Compound, Space group, System, Method, Remark, Result
4H-SiC, P63mc, "F on C's site next to P on Si's site, in its lowest form at each charge", HSE06, it may have changed its form; not checked against measurements, "change in defect formation energy at -2% biaxial strain in the (001) plane for charge state +1, with the Fermi level at the VBM 267 meV"
wurtzite GaN, P6_3mc, "calcium atom occupying a gallium lattice site (CaGa), in its lowest form at each charge", HSE06, a charge isn't stable at this strain; not checked against measurements, "change in defect formation energy at -2% biaxial strain in the (001) plane for charge state +1, with the Fermi level at the VBM 535 meV; change in defect formation energy at +2% biaxial strain in the (001) plane for charge state +1, with the Fermi level at the VBM -444 meV; E_form(ε = -1%) − E_form(ε = 0), uniaxial σ ∥ [100], q = +1, E_F = E_V, lowest-energy orientation 125 meV"